Calculated properties

| compound | symmetry | method | near-Fermi-level density of states (DOS, window half-width ≈ 0.2 eV) [states/eV per atom] |
|---|---|---|---|
| WMoN2Br2 | P-6m2 | LDA | 0.681 |